## Ca-Ir-Pt-Ga compound CaIrPtGa$_{2}$ [P4/nmm]
DFT-r2SCAN results
colour parameter L*: 82
a* value: 0.00
colour coordinate b*: 7
C*$_{ab}$: 7

## LaSc4Al5 [P4/mmm]
DFT-r2SCAN results
bulk modulus B$_{0}$: 73 GPa